Computed values

HSE12+SOC gives Pt2YMg (#123) a computed bandgap energy of 0.00 eV. PBEsol predicts that PbSnMn (#46) has a density of 10.32 g/cc, an average nearest-neighbour interatomic distance of 2.796 Å, a lattice constant a of 5.457 Å, a lattice constant b of 6.708 Å, a c lattice constant of 6.696 Å and a mean bond length at the Sn site for 15-fold coordination of 3.270 Å. r2SCAN predicts that HgSn2S3 (#139) has a cell volume per atom of 23.2 Å^3/atom. r2SCAN+rVV10 predicts that Pd7NiPt2La2 (#12) has a cell volume per atom of 17.8 Å^3/atom. r2SCAN+SOC predicts that Mo3Te4 (#148) has a computed largest Eg near the Fermi energy of 0.743 eV. In experiments on Mo3Te4 (R-3), the band gap is 0 eV (hR15, a metal, no gap). HSE06 predicts that Zn5Cd3Se4Te4 (#8) has a computed largest Eg near the Fermi energy of 0.918 eV and a computed energy separation between the highest filled and lowest empty states of 0.918 eV. rev-vdW-DF2 gives InHg2RbTe4(010) (#23) (13.2 Å slab) a valence band maximum below the vacuum level of 5.45 eV. HSE03 predicts that Ag4La5(010) (#12) (6.0 Å slab) (remark: doubtful: it includes the strain energy of another functional's geometry) has a surface energy per unit area of 0.75 J/m^2. vdW-DF2 gives Zn3Ca2Ge(010) (#26) (7.7 Å slab) (remark: doubtful: it includes the strain energy of another functional's geometry) a surface energy per unit area of 0.71 J/m^2. HISS predicts that a (001) film of ZrIn2 (about 14 Å thick) has a N(E) within ~0.2 eV of EF of 0.276 states/eV per atom. r2SCAN predicts that a neutral aluminum vacancy defect (site 1 of 2) in AlGa3As4 (#160) (48 atoms per supercell) has an average outward displacement of the defect's nearest neighbors of -0.193 Å and a maximum atomic displacement in the host lattice of 0.210 Å. vdW-DF-cx predicts that neutral interstitial molybdenum in Mo3TaSe6Te2 (#1) (pure-element reservoirs, 24-atom supercell) (remark: doubtful: it includes the strain energy of another functional's geometry) has a ΔEf of 1.51 eV. r2SCAN+rVV10 gives Zn substituting for Ga (site 3 of 3) in Ga5Al2As7 (Imm2) (1 in 10) a substitutional energy of 0.89 eV. vdW-DF2 gives a scandium atom occupying a lanthanum lattice site in La2SrO4 (#227) (1 out of 8) (remark: doubtful: it includes the strain energy of another functional's geometry) a substitutional energy of 0.04 eV. r2SCAN gives Re substituting for Zr in ZrS (P4/nmm) (1 in 16) a N(E) within ~0.4 eV of EF of 0.460 states/eV per atom. HSE06 gives ZrMgLi2SeS3 (#6) an effective mass of electrons of 0.42 m₀. LAK gives PdTi4Hf2Sb (#6) a computed bandgap energy of 0.00 eV. r2SCAN+SOC predicts that PdY2Ge(001) (#11) (14.5 Å slab) has an electron work function of 2.44 eV. r2SCAN gives Y substituting for Hf in tetragonal SrHfO3 (I4/mcm) (1 in 6) a lattice constant a of 5.765 Å, a c lattice constant of 8.407 Å and an atomic volume change ΔΩ/Ω0 of 2.161 %. HSE06+D3(BJ) gives a neutral bismuth vacancy defect (site 1 of 3) in Bi3Sc2SbTe9 (#1) (pure-element reservoirs, 30-atom supercell) (remark: doubtful: it includes the strain energy of another functional's geometry) a ΔEf of 2.58 eV. PBEsol predicts that a scandium atom occupying a copper lattice site in 2H-copper aluminum dioxide (1 out of 8) has a substitutional energy of -1.14 eV. vdW-DF3-opt1 gives NbZr4N4 (#87) a N(E) within ~0.2 eV of EF of 0.357 states/eV per atom. PBEsol predicts that SnAgBa (#129) has a formation energy from the elements of -0.48 eV per atom. LDA predicts that FeB-type zirconium monogermanide (remark: doubtful: the average over energy may be far from the value at the Fermi level itself, and can even change the other way) has a N(E) within ~0.4 eV of EF of 0.327 states/eV per atom. r2SCAN gives Mg5CdTe6 (#8) a formation energy from the elements of -0.97 eV per atom. HISS gives AlTa2Ti2C3 (#156) a N(E) within ~0.4 eV of EF of 0.214 states/eV per atom. vdW-DF-cx predicts that a (100) film of CdRb2F2Cl2 (≈9-Å-thick layer with the outermost Cd substituted by Cu, indices in the ordered crystal's lattice basis) (remark: doubtful) has an electron work function of 5.25 eV. PBEsol predicts that a neutral cobalt vacancy defect in Al5CoNb (#123) (28 atoms per supercell) has a N(E) within ~0.4 eV of EF of 0.518 states/eV per atom. HSE06 predicts that the (10-10) surface of Au2Cu3InSn6 (P-3m1) (11.2 Å film) has a computed bandgap energy of 0.00 eV. PBEsol predicts that a neutral copper vacancy defect in SnInCu (#166) (24 atoms per supercell) has a N(E) within ~0.4 eV of EF of 0.398 states/eV per atom. PBEsol gives the (100) surface of IrRhCo2 (I-4m2) (3.6 Å film) a magnetic moment per atom of 1.12 μB/atom. r2SCAN predicts that O substituting for C (site 2 of 2) in Zr8C3N2 (C2/m) (1 in 6) has a substitutional energy of -2.87 eV.